Computed values

monoclinic YZr2Zn9 in #12, Zr-site Sc, on 1 of 6 sublattice sites by BLYP (remark: doubtful: it includes the strain energy of another functional's geometry) → substitution energy -0.18 eV
monoclinic Mg2Co2Ge in #12 by HSE06 (remark: doubtful: this method may have relaxed the cell to another structure than the given one) → density of states within about 0.4 eV of the Fermi level 0.273 states/eV per atom, spin polarisation near the Fermi level -0.63 %, largest spin moment on one atom 1.683 μB
CoPt3Ni2 in Cmmm, (010) surface, 11.4 Å film by r²SCAN → magnetic moment 0.84 μB per atom
tetragonal MgYSn2 in #123, Mg-site Li, on 1 of 8 sublattice sites by r²SCAN → lattice constant a 4.765 Å, lattice constant c 4.329 Å, mean distance from the doped site to its 12 nearest neighbours 3.250 Å, change in volume per atom -0.379 %
monoclinic Bi6As2SbS11 in #8, intermediate pair by GGA-PBEsol (remark: doubtful: the reference from which the result counts may be unsound) → interaction energy of the pair (negative for attraction) -0.870 eV
orthorhombic Ca2SiS4 (calcium thiosilicate) in #70, Ca-site Na, on 1 of 8 sublattice sites by MS0 (remark: doubtful: it includes the strain energy of another functional's geometry) → substitution energy 3.50 eV
monoclinic LiSeAsS in #8, As-site Si, on 1 of 8 sublattice sites by HSE06 → computed gap between filled and empty levels 0.000 eV
(010) orthorhombic Y7Pt2Se2 surface in #44, 15.1 Å thin film by HSE12 → work function 3.66 eV
CaIn2Ir4Ge4, (001) thin film, slab thickness of about 13 Å, indexed in the ordered cell, Ge atoms nearest the surface replaced with Pb by GGA-PBEsol → density of states within about 0.2 eV of the Fermi level 0.416 states/eV per atom
(001) orthorhombic MgSc6Ir5 surface in #71, 20.6 Å thin film by r²SCAN → work function 3.74 eV
orthorhombic BaLa2O4 in #63, neutral La monovacancy, 28-atom supercell, elemental reference states by r2SCAN+D3(BJ) → formation energy 12.52 eV
orthorhombic Au6InSb in #25 by r²SCAN → density of states within about 0.4 eV of the Fermi level 0.269 states/eV per atom